Li4Zn3 (P6/mmm) by r2SCAN => formation energy -0.2 eV/atom
AgAu2AsTe4 (I-42m) by r2SCAN => volume 31 Å³/atom
SnGeSi4N8 (Pm) by GFN1-xTB (tight binding) => volume 12 Å³/atom
CsBe2I5 (C2) by GAM (remark: doubtful) => hole mass (harmonic mean over directions) 1.051 m_e
Mn6Fe3Co2Ni (Cm) by r2SCAN => shortest distance from Ni to its first shell of neighbours 2.411 Å, longest distance from Ni to its first shell of neighbours 2.474 Å
Rb3CoH6 (Fm-3m), -1.2% equibiaxial strain in (111) by PBEsol => onset of strong absorption (10 per μm) 3.807 eV, reflectance at 589 nm 12.48 %, refractive index at 589 nm 2.092, extinction coefficient at 589 nm 0.002, refractive index at 193 nm 1.424, extinction coefficient at 193 nm 0.865
TaWS2Te2 (P3m1), -2.4% equibiaxial strain in (0001) by rev-vdW-DF2 => energy relative to the unstrained cell 12.09 meV/atom, mean in-plane stress, positive in tension -3.712 GPa
Sr2ZrPd3Sb4 (P-4m2) by PBEsol (remark: without LO-TO splitting) => highest zone-center phonon frequency 215 cm-1
Cu2FeAlO4 (P-3m1) by PET-OMat-S (machine-learned potential) => bulk modulus 145 GPa
TiZr3S6Se2 (R-3m) by r2SCAN => lattice constant a 7.501 Å, lattice constant c 17.39 Å, density 3.949 g/cm³, mean distance to the nearest neighbour 2.523 Å
NiAu8 (I4/mmm), under uniaxial strain of +2% in the [100] direction, other dimensions fixed by PBEsol => density of states within about 0.2 eV of the Fermi level 0.400 states/eV per atom, energy relative to the unstrained cell 4.033 meV/atom, uniaxial stress, positive in tension 3.845 GPa
Hf3TiO8 (R-3m), at 15 GPa by PBEsol => hole mass (harmonic mean over directions) 0.732 m_e
VTiPtSe6 (P3m1) by rev-vdW-DF2 => formation energy -0.7 eV/atom
Ni2AuAl4 (R-3m) by r2SCAN => volume 16 Å³/atom
Ta2Sn2S7Se (P3m1), at 0.5 GPa by rVV10 => density of states within about 0.4 eV of the Fermi level 0.346 states/eV per atom
W2Co (Cmcm) by HSE06 => calculated band gap 0.0 eV